Simulation summary

We ran LDA on Y₂In₂Se₅S in Cm (ε_[001] = -1.5%, uniaxial) and found that its E_strain is 1.104 meV per atom and its axial stress under uniaxial loading (tensile positive) is -0.875 GPa.